compound  case  theory  rise of the Hf (at 178.86 fs) [Å]  rise of the Hf (at 226.57 fs) [Å]
clean (100) surface of HfN  recoil ejection of Hf from the surface, PKA: Hf with 5 Hf–N bonds to the surface, depth from topmost atom: 0.14 Å, E_PKA = 10.5 eV, direction: outward normal, cell: 0.82 nm², temperature: 0 K, one trajectory  r2SCAN molecular dynamics  3.53  4.02